Computed values

Task: estimate the learned potential, on a structure that it relaxed and DFT didn't result for a (1 1 -1) slab of Cu5Si2S7 [#9].
Answer: OH adsorption energy E_ads by machine-learned force field (MLFF-optimised geometry, not re-optimised with DFT) 0.21 eV

Task: estimate the learned potential, on a structure that it relaxed and DFT didn't result for a (1 1 1) slab of Cu6CaO8 [#225] (slab: large).
Answer: OH adsorption energy E_ads by machine-learned force field (MLFF-optimised geometry, not re-optimised with DFT) 0.82 eV, OOH adsorption energy E_ads by machine-learned force field (MLFF-optimised geometry, not re-optimised with DFT) 4.24 eV and NH3 adsorption energy E_ads by machine-learned force field (MLFF-optimised geometry, not re-optimised with DFT) -0.69 eV

Q: What does learned potential, on a structure that it relaxed and DFT didn't give for a (1 1 0) slab of RuGe [#221]?
A: The OH adsorption energy E_ads by machine-learned force field (MLFF-optimised geometry, not re-optimised with DFT) is 0.42 eV.